According to GGA-PBE, CrMnSi₂ (#4) (+1% uniaxial strain along [010]) has a lattice constant a of 4.566 Å, a lattice constant b of 4.590 Å, a lattice constant c of 4.574 Å, a density of 5.651 g/cm³, a mean distance to the nearest neighbour of 2.311 Å and a shortest distance from Mn to its first shell of neighbours of 2.288 Å. At the LDA level, NaH₂As₃O₉ (#2) (+1% biaxial strain in the (001) plane) shows a theoretical smallest direct gap of 2.581 eV. At the GGA-PBEsol level, TiNbO₄ (#115) shows a density of states within about 0.2 eV of the Fermi level of 0.701 states/eV per atom, a spin polarisation near the Fermi level of 84.12 % and a largest spin moment on one atom of 0.355 μB. At the GGA-PBE level, InGaAlSb3 (P3m1) shows an energy of formation of -0.13 eV per atom. According to GGA-PBEsol, tetragonal perovskite BaTiO₃ has a theoretical band gap of 1.80 eV. As measured, it has a band gap of 3.2 eV (undoped). According to optB88-vdW, zinc-blende GeC has an energy relative to the P3m1 structure of -2.34 meV/atom. According to PW91, CaBi₃ (#221) has a volume of 31.5 Å³ per atom. According to r²SCAN+SOC, HfSiO₄ (#216) (-1.2% uniaxial strain along [111]) has an energy relative to the unstrained cell of 0.855 meV/atom and a uniaxial stress, positive in tension of -0.973 GPa.